DFT results

According to r²SCAN+rVV10, Sc3S (021) [#63] has a WF of 3.24 eV.
At the HSE06 level, PtN2 (platinum dinitride) [#205] shows a calculated bandgap energy of 2.54 eV.
At the r²SCAN+U, scaled to measurement level, Ca(OH)2 [P-3m1] shows a r²SCAN+U emission energy Eem of Mn²⁺ of 1.69 eV.
According to r²SCAN+rVV10, GaAlAsP [#160] (anion: P) has a reaction energy for hydrolysis to PH3 of -1.91 eV per H₂O.
According to r2SCAN, HoCu4Cd [#216] (remark: 4f levels left out) has a calculated bandgap energy of 0.00 eV.
At the r²SCAN+rVV10 level, Cu2CdSiTe2Se2 (100) [#5] shows a γ_surf of 0.42 J m⁻².
Experimentally, Eu2SiS4 (P21/m) has a density of 4.561 g/cm³ (monoclinic, single crystal, calculated from X-ray cell). At the r2SCAN level, Eu2SiS4 (europium(II) thiosilicate) [#11] shows a density ρ of 4.61 g/cm^3, an energy relative to competing phases of -39 meV/atom and a cohesive energy of the solid of 4.75 eV/atom.
According to r2SCAN, the (20-23) surface of eta-MgZn2 [P63/mmc] has a γ_surf of 1.03 J m⁻².
At the r2SCAN level, Zn24Ga23AsO24N24 [#8] shows a magnetic moment of 0.00 Bohr magnetons per atom.
At the r²SCAN+rVV10 level, the (114) surface of BeGeSb2 [I-42d] shows a γ_surf of 0.88 J m⁻².
At the HSE06 level, CdCN2 (cadmium carbodiimide) [#166] shows a ΔHf of 0.09 eV/atom.
According to r²SCAN+U, Sr16CuCr7Sb8O48 [#87] has a density ρ of 6.06 g/cm^3 and an energy relative to competing phases of 8 meV/atom.